A Zn substitutional on Co (Zn(Co)) in a sheet of CoAlCl6 (1 in 4) was studied in LDA, where its net spin magnetisation per cell equals 1 Bohr magnetons and its highest spin magnetic moment among all atomic sites equals 0.248 Bohr magnetons.
Within optB86b-vdW+U, neutral antisite S on the Mn sublattice (S(Mn)) in Mn2SCl2 (No. 12) (30-atom cell) is found to have a net spin magnetisation per cell of 5.001 Bohr magnetons and a highest spin magnetic moment among all atomic sites of 4.585 Bohr magnetons.
Within r2SCAN+D3(BJ), a neutral Al vacancy (next to 4 P) in Al3B2P3As2 (R3m) (70-atom cell) (remark: doubtful) is found to have a net spin magnetisation per cell of 0.500 Bohr magnetons and a highest spin magnetic moment among all atomic sites of 0.080 Bohr magnetons.
Within r²SCAN, a Mn substitutional on Si (Mn(Si)) in chalcopyrite cadmium silicon arsenide (10% Mn) is found to have a net spin magnetisation per cell of 3 Bohr magnetons and a highest spin magnetic moment among all atomic sites of 3.733 Bohr magnetons.
Within GGA-PBEsol, a neutral Y vacancy (V(Y)) (site 2 of 2) in La3Y2LuO9 (No. 156) (45-atom cell) is found to have a net spin magnetisation per cell of 3 Bohr magnetons and a highest spin magnetic moment among all atomic sites of 0.238 Bohr magnetons.
Within r2SCANh, a Fe substitutional on Ge (Fe(Ge)) in alpha-germanium telluride (No. 160) (3.7% Fe) is found to have a net spin magnetisation per cell of 4 Bohr magnetons and a highest spin magnetic moment among all atomic sites of 3.506 Bohr magnetons.
A neutral Sb vacancy (V(Sb)) in UAsSb (No. 129) (24-atom cell) was studied in SOGGA11 (remark: doubtful), where its net spin magnetisation per cell equals 0.000 Bohr magnetons.
Within HSE, a Zn substitutional on In (Zn(In)) in indium(I) bromide (InBr) (No. 63) (1 in 12) is found to have a net spin magnetisation per cell of 1 Bohr magnetons and a highest spin magnetic moment among all atomic sites of 0.176 Bohr magnetons.
Within HSE, Sn substituting for Fe in Ba2FeTaO6 (Fm-3m) (1 in 4) (remark: not the ground state) is found to have a net spin magnetisation per cell of 14 Bohr magnetons and a highest spin magnetic moment among all atomic sites of 4.099 Bohr magnetons.
Within HSE, a Sb substitutional on P (Sb(P)) in GdNiP (No. 194) (1 in 12) is found to have a net spin magnetisation per cell of 86.83 Bohr magnetons and a highest spin magnetic moment among all atomic sites of 7.159 Bohr magnetons.
A neutral In vacancy (V(In)) in YScInN3 (No. 44) (30-atom cell) was studied in LDA (remark: doubtful: the moment doesn't fit the electron count, so bands are partly filled on this k-mesh), where its net spin magnetisation per cell equals 0.793 Bohr magnetons and its highest spin magnetic moment among all atomic sites equals 0.079 Bohr magnetons.
Within HSE06+D3(BJ), a Ge substitutional on Mo (Ge(Mo)) in 2H-molybdenum diselenide (1 in 8) (remark: doubtful) is found to have a net spin magnetisation per cell of 2 Bohr magnetons and a highest spin magnetic moment among all atomic sites of 0.449 Bohr magnetons.
Within r²SCAN, a neutral Ti vacancy (V(Ti)) (14-fold site) in Ti3CrRu4 (No. 123) (32-atom cell) (remark: doubtful) is found to have a net spin magnetisation per cell of 7.183 Bohr magnetons.
Within r2SCAN+rVV10, a Nb substitutional on Ti (Nb(Ti)) in Tl3TiOF5 (No. 1) (1 in 4) is found to have a net spin magnetisation per cell of 1 Bohr magnetons and a highest spin magnetic moment among all atomic sites of 0.478 Bohr magnetons.
A neutral P vacancy (V(P)) (site 4 of 6) in InGaAl4P6 (No. 156) (48-atom cell) was studied in RS-DDH (remark: doubtful), where its net spin magnetisation per cell equals 0.500 Bohr magnetons and its highest spin magnetic moment among all atomic sites equals 0.040 Bohr magnetons.
Within WC, a neutral Rb vacancy (site 2 of 2) in Rb2TlInO4 (P2/m) (32-atom cell) is found to have a net spin magnetisation per cell of 1 Bohr magnetons and a highest spin magnetic moment among all atomic sites of 0.080 Bohr magnetons.
Co substituting for Si in Mg2SiO4 (P-3m1) (1 in 6) was studied in r²SCAN, where its net spin magnetisation per cell equals 5 Bohr magnetons and its highest spin magnetic moment among all atomic sites equals 3.048 Bohr magnetons.
An Ir substitutional on Ru (Ir(Ru)) in B20 ruthenium monosilicide (25% Ir) was studied in GGA-PBEsol (remark: doubtful), where its net spin magnetisation per cell equals 0.392 Bohr magnetons and its highest spin magnetic moment among all atomic sites equals 0.100 Bohr magnetons.
A Lu substitutional on Sr (Lu(Sr)) in SrPdBi2O6 (No. 146) (1 in 4) was studied in r²SCAN, where its net spin magnetisation per cell equals 0.995 Bohr magnetons and its highest spin magnetic moment among all atomic sites equals 0.207 Bohr magnetons.
Within DD-RSH-CAM, Sn substituting for Mo (site 1 of 2) in beta′-MoO3 (P21/c) (1 in 8) (remark: doubtful) is found to have a net spin magnetisation per cell of 0.500 Bohr magnetons and a highest spin magnetic moment among all atomic sites of 0.110 Bohr magnetons.
Within TASK, a Ni substitutional on Zn (Ni(Zn)) (site 1 of 2) in zinc diarsenide (ZnAs2) (No. 14) (1 in 8) (remark: doubtful: the moment doesn't fit the electron count, so bands are partly filled on this k-mesh) is found to have a net spin magnetisation per cell of 1.175 Bohr magnetons and a highest spin magnetic moment among all atomic sites of 0.683 Bohr magnetons.
A neutral O vacancy (V(O)) (2-fold site) in α-ferrous sulfate (36-atom cell) was studied in r2SCAN+rVV10, where its net spin magnetisation per cell equals 24 Bohr magnetons and its highest spin magnetic moment among all atomic sites equals 3.551 Bohr magnetons.
Within r²SCAN, a Eu substitutional on La (Eu(La)) in orthorhombic lanthanum gallate (No. 62) (1 in 8) is found to have a net spin magnetisation per cell of 6 Bohr magnetons and a highest spin magnetic moment among all atomic sites of 5.908 Bohr magnetons.
Within r²SCAN, neutral antisite Fe on the Ni sublattice (Fe(Ni)) in inverse spinel nickel ferrite (No. 74) (28-atom cell) is found to have a net spin magnetisation per cell of 50 Bohr magnetons and a highest spin magnetic moment among all atomic sites of 4.075 Bohr magnetons.
A F substitutional on O (F(O)) (6-fold site) in tetragonal strontium titanate (4.17% F) was studied in EV93 (remark: doubtful: the moment doesn't fit the electron count, so bands are partly filled on this k-mesh), where its net spin magnetisation per cell equals 0.603 Bohr magnetons and its highest spin magnetic moment among all atomic sites equals 0.110 Bohr magnetons.
Within HSE, a neutral Se interstitial in Cs2SeCl6 (Fm-3m) (36-atom cell) (remark: doubtful) is found to have a net spin magnetisation per cell of 0.254 Bohr magnetons and a highest spin magnetic moment among all atomic sites of 0.052 Bohr magnetons.
A neutral Ta vacancy in a sheet of TaOI2 (32-atom cell) was studied in LDA (remark: doubtful: a missing or small moment may come from starting with too little spin, or none), where its net spin magnetisation per cell equals 0.002 Bohr magnetons and its highest spin magnetic moment among all atomic sites equals 0.001 Bohr magnetons.
Within AM05, a Ge substitutional on P (Ge(P)) (site 1 of 3) in AlB4P3As2 (No. 160) (1 in 12) (remark: doubtful) is found to have a net spin magnetisation per cell of 0.343 Bohr magnetons and a highest spin magnetic moment among all atomic sites of 0.022 Bohr magnetons.
Within r2SCAN+D3(BJ), a neutral Se vacancy (V(Se)) (site 2 of 2) in ZrSSe (No. 31) (24-atom cell) (remark: doubtful: the moment doesn't fit the electron count, so bands are partly filled on this k-mesh) is found to have a net spin magnetisation per cell of 1.768 Bohr magnetons and a highest spin magnetic moment among all atomic sites of 0.278 Bohr magnetons.
Within GGA-PBEsol, a C substitutional on N (C(N)) (next to 1 Zr) in Ba2ZrTiN4 (No. 99) (1 in 16) (remark: doubtful) is found to have a net spin magnetisation per cell of 1 Bohr magnetons.
Within HSE, a Ra substitutional on Rb (Ra(Rb)) in alpha-rubidium azide (1 in 8) (remark: doubtful) is found to have a net spin magnetisation per cell of 0.250 Bohr magnetons and a highest spin magnetic moment among all atomic sites of 0.023 Bohr magnetons.
A Re substitutional on Mg (Re(Mg)) in α-magnesium sesquicarbide (6.25% Re) was studied in r2SCAN+D3(BJ), where its net spin magnetisation per cell equals 1 Bohr magnetons and its highest spin magnetic moment among all atomic sites equals 0.362 Bohr magnetons.